compound; space group; system; method; remark; result; experiment
BiGaNi2; No. 31; -; revPBE; -; calculated band gap 0.0 eV; -
H6LiPbTi; No. 216; biaxial ε_∥ = +1%, (001) plane; PBE; doubtful; DOS spin polarization near E_F 58.50 %; -
Co2RuSi4Ti; No. 166; -; SevenNet-0 (machine-learned potential); -; C44 53.61 GPa; -
Pb3ZrTi2O9; Pmm2; -3% biaxial strain in the (010) plane; PET-OMat-S+D3(BJ) (machine-learned potential); -; "strain energy per atom 14.31 meV per atom; average in-plane stress (tensile positive) -6.143 GPa"; -
BaIn2O5Sr; No. 9; -; PBE; -; lowest optical-branch frequency at the BZ center (negative for an imaginary mode) 74.65 cm⁻¹; -
Co5CuRu; No. 187; -; PBE; -; magnetic moment per atom 1.0 μ_B/atom; -
TiNbN2; P4/mmm; -; PBEsol; -; "crystal density 7.046 g cm⁻³; mean NN distance 2.149 angstrom; lattice parameter a 3.040 angstrom; unit-cell edge length c 4.306 angstrom; shortest Nb nearest-neighbor distance 2.149 angstrom"; -
FeIr; No. 166; -; PBE; -; maximum local spin moment 2.483 μ_B; -
C2SiW; No. 156; biaxial ε_∥ = +1.5%, (0001) plane; PBE; -; mean atomic volume 12 Å³ per atom; -
Gd2GaAlO6; R3; -; PBEsol; -; maximum local spin moment 6.780 μ_B; -
SrCu2O2; I41/amd; +3% biaxial strain in the (001) plane; revTPSS; -; calculated lowest direct bandgap 1.748 eV; SrCu2O2 (I41/amd): band gap = 3.2 eV (p-type)
Fe2NiSi; No. 216; under 10 GPa pressure; MS2; -; "DOS near E_F (about ±0.2 eV) 0.543 states/eV per atom; mean Fermi speed 4.302 10⁵ m/s; DOS spin polarization near E_F -26.46 %; maximum local spin moment 2.585 μ_B"; -
ZnCdTe2; P-4m2; at 1.5 GPa; r2SCAN; -; mean atomic volume 31 Å³ per atom; -
SnGeO2; P4/nmm; +1.6% biaxial strain in the (001) plane; r2SCAN+rVV10; doubtful; hole effective mass m_h* harmonically averaged over directions 0.870 m_e; -
Pt2Se6Ti; No. 164; -; PBE+D3(BJ); -; DOS near E_F (about ±0.2 eV) 0.274 states/eV per atom; -
AlN2P; No. 187; -; PBE+D2; -; DOS near E_F (about ±0.2 eV) 0.384 states/eV per atom; -
IrPt2; No. 71; -; revTPSS; -; calculated band gap 0.0 eV; -
TiNbCu2; P4mm; -; r2SCAN; -; "crystal density 7.628 g cm⁻³; mean NN distance 2.594 angstrom; lattice parameter a 3.124 angstrom; unit-cell edge length c 5.975 angstrom; average distance from the Nb site to its 14 nearest neighbors 2.900 angstrom"; -
WC-type vanadium carbide; -; -; LDA; -; calculated band gap 0.0 eV; VC (NaCl type, Fm-3m): band gap = 0 eV (a metal, no gap)
Co5Ni; No. 10; under biaxial strain of +1.5% in the (001) plane, other dimensions fixed; EAM (force field); -; "strain energy per atom 7.820 meV per atom; average in-plane stress (tensile positive) 7.176 GPa"; -
CoFe; No. 12; -; PBE; -; "DOS near E_F (about ±0.4 eV) 0.815 states/eV per atom; DOS spin polarization near E_F -56.51 %; maximum local spin moment 2.664 μ_B; energy relative to the ordered P21/m structure -13.20 meV per atom"; CoFe (Pm-3m): ordered moment = 2.9 μB (for Fe)
C2MoTa; No. 166; under 6 GPa pressure; PBE; -; ΔV/V -1.755 %; -
Cr2O6RbY; No. 123; -; PBEsol; doubtful: it includes the strain energy of another functional's geometry; enthalpy of formation -2.3 eV/atom; -
CoMn2Ni; No. 47; biaxial ε_∥ = +2.25%, (100) plane; PBE; -; "lattice parameter a 2.493 angstrom; cell parameter along the b axis 3.635 angstrom; unit-cell edge length c 5.136 angstrom; crystal density 8.118 g cm⁻³; mean NN distance 2.494 angstrom; d_min(Ni–first shell) 2.493 angstrom"; -